Computed values

Mg2Pd6B (space group Fm-3m) by rev-vdW-DF2 -> near-Fermi-level density of states (DOS, window half-width ≈ 0.2 eV) 0.338 states/eV per atom
B3Ru2 (space group P6_3/mmc) by r²SCAN+rVV10 -> near-Fermi-level density of states (DOS, window half-width ≈ 0.2 eV) 0.189 states/eV per atom
Pb4S3 (space group R-3m) by LDA -> near-Fermi-level density of states (DOS, window half-width ≈ 0.2 eV) 0.350 states/eV per atom
LiPtRhSc (space group F-43m) by vdW-DF-C09 -> near-Fermi-level density of states (DOS, window half-width ≈ 0.2 eV) 0.315 states/eV per atom, ⟨v_F⟩ 7.909 10⁵ m/s